DFT results

1. Sr<sub>3</sub>Al<sub>2</sub>Ge<sub>4</sub> (C2/m), (110) slab, film thickness 3.9 Å: GGA-PBEsol γ<sub>surf</sub> 0.87 J m⁻²
2. HfV<sub>3</sub>Bi<sub>2</sub> (Cmcm): PET-OMat-S (machine-learned potential) Debye temperature from elastic wave velocities 233.7 K
3. NbNi2Al (P63/mmc): r²SCAN a-axis lattice constant 4.018 angstrom, c-axis lattice parameter 7.670 angstrom
4. Y<sub>3</sub>Pd<sub>2</sub>Sn<sub>3</sub> (P-62m), (10-10) slab, film thickness 19.6 Å: r²SCAN+SOC E<sub>vac</sub> − E<sub>F</sub> 3.62 eV
5. Hf2ZrVN4 (R3m): GGA-PBEsol density of states within about 0.2 eV of the Fermi energy 0.468 states/eV per atom, Voigt–Reuss–Hill shear modulus 166.2 GPa, VRH Young's modulus 416.9 GPa, elastic tensor component C<sub>11</sub> 485.8 GPa, elastic tensor component C<sub>12</sub> 153.7 GPa, elastic tensor component C<sub>13</sub> 202.8 GPa
6. YPd<sub>5</sub>Al (P4/mmm), Ag-on-Pd substitution (Ag<sub>Pd</sub>) (12-fold site), 1-in-20 replacement: optPBE-vdW density of states within about 0.4 eV of the Fermi energy 0.310 states/eV per atom
7. In4GaAs4N (I4/m): PET-MAD-S 1.6 (machine-learned potential) average volume per atom 20.2 Å³ per atom
8. TiAg<sub>2</sub>Al, (110) film, thickness ≈ 8 Å, W substituted for the outermost Ti: vdW-DF-C09 E<sub>vac</sub> − E<sub>F</sub> 4.37 eV